Computed values

At the HSEsol level, tetragonal NiPtCu6 in P4/mmm shows a computed bandgap energy of 0.00 eV.

At the N12 level, monoclinic C2H8CdN2O4Te2 in P2_1/c (at 8 GPa) shows a computed bandgap energy of 2.04 eV.

At the DFT (r2SCAN) level, orthorhombic MoAsP in Pca2_1 shows a computed bandgap energy of 0.00 eV.

At the DD-r2SCANH level, trigonal Ba3As2S8 in P-3m1 (+1.5% biaxial strain in the (0001) plane) shows a computed bandgap energy of 2.85 eV.

At the r2SCAN+D3(BJ) level, triclinic BiSbSe4 in P-1 shows a computed bandgap energy of 0.84 eV.

According to hybrid DFT (HSE06), rhombohedral LiAg2BiCl6 in R3 has a computed bandgap energy of 4.34 eV.

At the DFT (r2SCAN) level, tetragonal Ti4N5 in I4/m shows a computed bandgap energy of 0.00 eV.

At the rev-vdW-DF2 level, trigonal V2Mo2SeTe7 in P3m1 shows a computed bandgap energy of 0.00 eV.

According to DD-r2SCANH+SOC, orthorhombic AuNCO in Cmcm has a computed bandgap energy of 2.23 eV.

According to TPSSh, orthorhombic Sc2Te3 in Fddd (at 2 GPa) has a computed bandgap energy of 0.32 eV.

At the hybrid DFT (HSE06) level, triclinic CsHg in P-1 shows a computed bandgap energy of 0.00 eV.

According to DFT-PBEsol, BaLi2GeS4 in P-42c has a computed bandgap energy of 1.21 eV. Measurements on BaLi2GeS4 (tetragonal, I-42m) find a band gap of 3.66 eV.